First-principles data

[r2SCAN meta-GGA] TaTiCN [R3m, rhombohedral], substitutional Se on the C site, site fraction 1/7: substitution energy = 3.48 eV
[PBE+D3(BJ)] Al₃Ga₅Se₈ [P3m1, trigonal], substitutional Sn on the Al site (site 3 of 3), site fraction 1/9: substitution energy = 1.69 eV
[DFT-LDA] ScGe₂NbO₈ [I4̄, tetragonal], substitutional Sb on the Ge site (site 1 of 2), site fraction 1/4 (remark: doubtful: it includes the strain energy of another functional's geometry): substitution energy = 2.12 eV
[r2SCAN+D3(BJ)-ATM] AuBr, Se substituting for Br in a sheet, 1 in 18 (remark: doubtful: it includes the strain energy of another functional's geometry): substitution energy = 1.18 eV
[GGA-PBE] Fe₂BiScO₆ [R3, rhombohedral], substitutional Ni on the Fe site (3-fold site), site fraction 1/8 (remark: doubtful): substitution energy = 1.67 eV
[PET-OMat-S (machine-learned potential)] CrMoW₂N₄ [P3̄m1, trigonal], substitutional vanadium on the Cr site, site fraction 1/4: substitution energy = -1.14 eV
[MACE-MPA-0 (machine-learned potential)] Ge2SiN4 [I-42d], B substituting for Ge, 1 in 8: substitution energy = -0.23 eV
[PBE+D2] AlGa₃N₄ [P3m1, trigonal], substitutional Ge on the N site (site 3 of 4), site fraction 1/16 (remark: doubtful: it includes the strain energy of another functional's geometry): substitution energy = 5.16 eV